Simulation summary

## AlAgMg2 (Cmcm, orthorhombic)
r2SCAN results
hyperbolic spectral bandwidth Δ(ħω): 0.00 eV
mean imaginary part of the interband dielectric function from 800 to 2500 nm: 66

## La2Ni3Ga4Al (P-4m2)
r2SCAN results
hyperbolic spectral bandwidth Δ(ħω): 0.00 eV
mean imaginary part of the interband dielectric function from 800 to 2500 nm: 35

## GaPtMgCa (C2/m, monoclinic)
r2SCAN results
hyperbolic spectral bandwidth Δ(ħω): 0.00 eV
mean imaginary part of the interband dielectric function from 800 to 2500 nm: 36

## Al3Au6La (P1, triclinic)
r2SCAN results
hyperbolic spectral bandwidth Δ(ħω): 0.00 eV
mean imaginary part of the interband dielectric function from 800 to 2500 nm: 48

## Y2Pd3Ga4 (Cmce)
r2SCAN results
hyperbolic spectral bandwidth Δ(ħω): 0.00 eV
mean imaginary part of the interband dielectric function from 800 to 2500 nm: 52

## In5Pd6Hf (Cmmm, orthorhombic)
r2SCAN results
hyperbolic spectral bandwidth Δ(ħω): 0.00 eV
mean imaginary part of the interband dielectric function from 800 to 2500 nm: 37

## Al3Pt4Mg2 (Cmce, orthorhombic)
r2SCAN results
hyperbolic spectral bandwidth Δ(ħω): 0.00 eV
mean imaginary part of the interband dielectric function from 800 to 2500 nm: 55

## Bi2MgSr (P4/nmm, tetragonal)
r2SCAN+rVV10 results
hyperbolic spectral bandwidth Δ(ħω): 1.29 eV
mean imaginary part of the interband dielectric function from 800 to 2500 nm: 1.1